Simulation summary

MnInCl3 (space group C2/m) was studied in r²SCAN+U+rVV10, where its CB effective mass m_n* within the layers equals 0.68 m₀, its conduction-band density-of-states effective mass equals 3.6 m₀, its N_c at room temperature equals 1.7e+20 per cm³, its separation between the lowest conduction band and the next one of the same spin equals 0.00 eV, its hole effective mass equals 4.5 m₀ and its hole effective mass parallel to the layers equals 3.5 m₀.
Within r2SCAN, Ti2Co3Pt3 (space group Pmmm) is found to have an elastic constant C11 of 351 GPa, an elastic constant C12 of 163 GPa, an elastic constant C13 of 144 GPa, an elastic constant C22 of 332 GPa, an elastic constant C23 of 177 GPa and an elastic constant C33 of 289 GPa.